Simulation summary

Within r²SCAN, KAu(IO₃)₄ (space group #1) is found to have a net magnetic moment of 0.00 μB per atom.
LiInI (space group #63) (wavelength: 610, thickness: 10) was studied in r2SCAN+rVV10, from the optical spectrum, where its plasma energy of the free electrons equals 5.07 eV.
Within Boltzmann equation in r2SCAN, RaHfN₂ (space group #129) (temperature: 300) is found to have a mean lattice thermal conductivity at 300 K by the Boltzmann equation in r2SCAN of 6.11 W/(m K).
Within HSE06, TiGeO₃ (space group #148) is found to have a computed least direct gap of 2.56 eV.
famatinite-type InGa₃P₄ was studied in DD-RSH-CAM with spin-orbit coupling, where its computed excess of the least direct gap over the band gap by DD-RSH-CAM equals 0.00 eV.
Within at 0 K, r2SCAN+rVV10, AgAlSiTe4 (space group I-4) is found to have a largest clamped Pockels coefficient r of 5.88 pm/V, a largest clamped n³r of 150.4 pm/V and a clamped n³r over the permittivity along the field in the best direction of 14.54 pm/V.
Within r²SCAN, HfTi₂Sb (space group #82) is found to have a formation energy of -0.43 eV per atom.
Within r²SCAN, SrGa₂Br₆ (space group #62) is found to have a density of 4.00 g/cm³, an energy above competing phases of -8 meV/atom and a cohesive energy of 3.12 eV/atom.
LiMnN₂ (space group #194) was studied in HSE06, where its computed band gap equals 1.00 eV.
Y₃CuO₆ (space group #65) was studied in r2SCAN+rVV10, where its density equals 5.23 g/cm³, its energy above competing phases equals 52 meV/atom and its cohesive energy equals 6.52 eV/atom.
Sc(H₂PO₂)₃ (space group #148) was studied in r²SCAN, where its highest vibration at Γ, without the longitudinal shift equals 2493 cm⁻¹, its strongest Raman line between 700 and 1400 cm⁻¹ equals 1091 cm⁻¹, its scattering efficiency of the strongest Raman line between 700 and 1400 cm⁻¹ equals 62.9 10⁻⁹ per cm and steradian, its scattering efficiency of all the Raman lines between 700 and 1400 cm⁻¹, longitudinal ones aside equals 201.0 10⁻⁹ per cm and steradian and its share of the strongest Raman line between 700 and 1400 cm⁻¹ in the spectrum's area equals 9 %.
Within HSE06, LiB₂CN (space group #51) is found to have a computed least direct gap of 2.79 eV.
CaRh₂Si₂ (space group #139) was studied in PBEsol, where its net magnetic moment equals 0.00 μB per atom.
ThBi (space group Pm-3m) was studied in r2SCAN+rVV10, where its formation energy equals -0.68 eV per atom.
Within r²SCAN, SnI2 (space group Pnma) is found to have an electronic permittivity of 6.66.
NaAuTe (space group #62) was studied in r2SCAN+rVV10, where its density equals 7.02 g/cm³, its energy above competing phases equals 26 meV/atom and its cohesive energy equals 3.04 eV/atom.
Within derived from perturbation theory for the dielectric response (r2SCAN), PdAs₂ (space group #15) is found to have a largest principal refractive index of 5.16 and a mean Born charge of Pd of -1.67 e.
Within r²SCAN, CaPt₅ (space group #191) is found to have a volume of 18.1 Å³ per atom.
ScCo₂B₂ (space group #139) was studied in r²SCAN, where its resistivity at 300 K of a square wire 8 nm wide in r2SCAN equals 17.4 μΩ cm.
Within r2SCAN+rVV10, TlPb₃Te₃I (space group #221) is found to have a density of 7.92 g/cm³, an energy above competing phases of 166 meV/atom, a cohesive energy of 2.96 eV/atom and a states at Fermi level of 0.07 per eV per atom.
Pb2(C2O4)Cl2 (space group C2/m) was studied in r²SCAN, where its density equals 5.77 g/cm³, its energy above competing phases equals 49 meV/atom and its cohesive energy equals 4.82 eV/atom.
AgAuI2 (space group P-4m2) was studied in r²SCAN, where its density equals 6.70 g/cm³, its energy above competing phases equals 99 meV/atom and its cohesive energy equals 2.30 eV/atom.
Sc₄Pd₃Pt (space group #229) (wavelength: 633, thickness: 10) was studied in PBEsol, where its yellowness b* equals 24, its chroma C* equals 26, its share of sunlight that a flat surface absorbs equals 39 %, its transmittance of daylight through a film 10 nm thick equals 57 %, its width of the hyperbolic range of photon energy equals 0.00 eV and its contrast of the reflectance between polarisations at 633 nm equals 0 points.
Within r2SCAN, from the optical spectrum, SrNi₂Si₂ (space group #139) is found to have a plasma energy of the free electrons of 5.42 eV.
Within r2SCAN, of the electrons alone, at long wavelengths, BaBC3N3 (space group R-3c) is found to have a refractive index of 1.989 and a birefringence of 0.289.
Within G0W0@r2SCAN (with r2SCAN's spin-orbit coupling added), MgSnP2 (space group I-42d) is found to have a computed least direct gap by G0W0 with spin-orbit coupling of 2.29 eV and a computed excess of the least direct gap over the band gap by G0W0 with spin-orbit coupling of 0.00 eV.
K3Pt2Tl3 (space group P-62m) was studied in r2SCAN+rVV10, where its formation energy equals -0.13 eV per atom.
Within r2SCAN+rVV10, Cs₂ZrSe₃ (space group #63) is found to have a volume of 36.8 Å³ per atom.
Na₃YBi₂ (space group #31) was studied in HSE06, where its computed least direct gap equals 1.12 eV.
CaHBr (space group P4/nmm) was studied in DD-r2SCANH with spin-orbit coupling, where its computed band gap equals 6.36 eV.
RaZn₂As₂ (space group #139) was studied in r2SCAN+rVV10, where its volume equals 23.5 Å³ per atom.
Within r2SCAN, from the optical spectrum, Ca2Mg2Pd (space group I4/mmm) is found to have a plasma energy of the free electrons of 5.40 eV.